Computed values

According to HISS, V_O + F near the interface of a-La2O3 on a-SiO2 (at a depth of 1.8 Å in amorphous La2O3 from interface 1) (remark: one site in one model; shallow levels aren't counted; includes a wider rearrangement of the stack) has a stable charge with the Fermi level at the VBM of amorphous La2O3 of 3 e and a stable charge with the Fermi level at the CBM of amorphous La2O3 of -1 e.